When an O atom (in CH5O3Si; bonded to H and O; accepting an H bond from O, donating an H bond to O) of the adsorbed product of the step O-SiH2Me* + O3 → O-SiHMe(OOOH)* (earlier: SiH3Me binds at O-H and loses H as H2) on α-cristobalite SiO2(101) with 4.9 single silanols per nm² (coverage 0.61 per nm²) is calculated with r2SCAN on r2SCAN+rVV10 geometries (remark: the product may have lower forms), the net Bader charge of the oxygen atom in the ground state is -0.63 e.
We ran HSE06 on the W_Hf defect in polar orthorhombic HfO2 (space group Pca21) (defect charge -1, electron spin 3/2, point symmetry ~C1) (remark: the electron may be partly the host's own) and found that its total spin-up minus spin-down population of the Hf atoms is 0.14 electrons, its total spin-up minus spin-down population of the O atoms is 0.63 electrons and its total spin-up minus spin-down population of the W atoms is 2.24 electrons.
When an O atom (bonded to 1 Ga and 2 Zn; 3.92 Å from the defect) at an O vacancy (charge +2; the missing O was bonded to 3 Ga; nearest metals Ga at 2.0 Å, Ga at 2.2 Å, Ga at 2.2 Å, Ga at 3.1 Å and Ga at 3.6 Å) in amorphous Ga-Zn-O with Ga:Zn = 5:1 is calculated with HSE06 on r2SCAN geometries (remark: such values missed their lab check; a learned potential made the glass), the C_Q(¹⁷O) is 5.42 MHz.
When the Y_La defect in hexagonal La2O3 (space group P-3m1) (charge -1, spin 1/2, about Cs symmetry, nucleus: La with 7 O at 2.37 to 2.86 Å, with the most spin) is calculated with PBEsol on HSE06 geometries (remark: hardly checked against measurements for such a metal; the defect's images may have set the spin's place; the orbital term is left out, and may be large; the isotropic part lacks core polarization), the ¹³⁹La Fermi contact hyperfine coupling is -0.11 MHz and the anisotropic ¹³⁹La hyperfine coupling constant b (A∥ = a + 2b) is 5.13 MHz.
We ran PBEsol on rescaled r2SCAN geometries on the C_i defect in hexagonal Re (space group P63/mmc) (most favorable C site, 6-fold coordinated by Re, μ_C = μ(diamond)) (remark: the same calculation in r2SCAN missed its lab check on heats of solution) and found that its solution energy without ZPE correction is 0.19 eV.
We ran RPBE ΔSCF on r2SCAN+rVV10 geometries on a surface Co atom (bonded to 9 Co, and to Cl of the adsorbate; 0.1 Å above the adsorbate-free surface's top heavy atom; one of 4 alike) beside intact adsorbed TaCl5 on bare Co(0001) surface (surface concentration Γ = 1.19 nm⁻²) (remark: its lab check passed, but had no case like this; about the mean of a spin-split line) and found that its Co 2p3/2 BE shift from the substrate signal is -0.22 eV.
We ran r2SCAN on an O atom (bonded to 1 In and 4 Zn; 3.26 Å from the defect) at an O vacancy (charge 0; the missing O was bonded to 1 In and 3 Zn; nearest metals In at 1.7 Å, Zn at 1.8 Å, Zn at 2.1 Å, Zn at 2.5 Å and In at 3.3 Å) in amorphous In-Zn oxide (In:Zn = 1:3) (remark: not checked against measurements; a learned potential made the glass; it may ionize in a larger cell; with the core hole its sign may differ) and found that its ΔEB(O 1s, initial state) with respect to the pristine-film O average is 0.03 eV and its initial-state ΔBE(O 1s) vs. the same atom without the defect is -0.12 eV.
When N_O–N_O in bixbyite Y2O3 (charge +2, spin 1, about C2 symmetry, nucleus: O with 4 Y at 2.17 to 2.36 Å, 4.66 Å from the atom with the most spin, mean of 2 alike) is calculated with PBEsol on HSE06 geometries, the isotropic hyperfine parameter a for ¹⁷O is -1.25 MHz, the anisotropic part b of the ¹⁷O hyperfine interaction (A∥ = a_iso + 2b) is -0.52 MHz, the oxygen-17 quadrupole coupling constant (QCC) is -0.76 MHz and the local spin population from Voronoi analysis is 0.007 electrons.
We ran HSE06 on r2SCAN+rVV10 geometries on wurtzite AlN with 12.5% Li and 25% Hf on the cation sublattice (cell relaxed to zero stress, single Al30Hf12Li6N48 SQS, all units switched together via the layered hexagonal phase) (remark: not checked against measurements) and found that its transition-state energy for polarization switching, relative to the initial polar state is 38.1 meV per formula unit.
We ran transition-state theory with Eckart tunneling on ωB97M-V//ωB97X-D3(BJ) on the vapor-phase protolysis SiH2(N(CH3)2)(OCH3) + CH3OH → SiH(N(CH3)2)(OCH3)2 + H2 (remark: this method missed its lab check on rates) and found that its log10 of the bimolecular rate constant in cm³/(molecule·s) at 100 °C (high-pressure limit) is -29.1, its log10 of the bimolecular rate constant in cm³/(molecule·s) at 200 °C (high-pressure limit) is -26.2, its log10 of the bimolecular rate constant in cm³/(molecule·s) at 300 °C (high-pressure limit) is -24.2 and its log10 of the bimolecular rate constant in cm³/(molecule·s) at 400 °C (high-pressure limit) is -22.8.
We ran r2SCAN on the Pd3Si-terminated Fe2P-type Pd2Si(0001) / 7 atomic planes of Ta-terminated rock-salt TaN(111) / Pd3Si-terminated Fe2P-type Pd2Si(0001) junction (layers named in order from the bottom, domain matching 1:4:1 in surface cells, strain within 2.7%, close-packed rows offset in azimuth by 9° then 9° relative to the preceding layer, two leads crystallographically aligned) (remark: this method missed its lab check; an idealized interface; a layer is distorted or partly rebuilt; a lower structure may exist) and found that its Wad at the lower Pd2Si/TaN interface is 4.08 J/m2 and its work of adhesion, TaN and upper Pd2Si is 4.08 J/m2.
When a C atom (bonded to H, 2 C and Hf) of intact adsorbed HfCp(NMe2)3 on bare Ir(111) surface (surface concentration Γ = 0.98 nm⁻²) is calculated with r2SCAN ΔSCF on r2SCAN+rVV10 geometries (remark: not checked against measurements; partly dissociated, with a bond stretched by over 18%), the core-level C 1s binding-energy shift (relative to C bonded to H, 2 C and Hf in gaseous HfCp(NMe2)3, after adding the adsorbate-free surface's work function) is -0.74 eV, the initial-state part of the C 1s shift (relative to C bonded to H, 2 C and Hf in gaseous HfCp(NMe2)3, after adding the adsorbate-free surface's work function) is 1.77 eV and the final-state (screening) part of the C 1s shift (relative to C bonded to H, 2 C and Hf in gaseous HfCp(NMe2)3, after adding the adsorbate-free surface's work function) is -2.51 eV.